[r²SCAN] Ir3Pb2Al (space group P4/mmm), on the lattice of Ir3Ga2Al: mean nearest-neighbour distance = 2.581 angstrom, avg. NN distance at the Pb site (8 neighbors) = 2.672 angstrom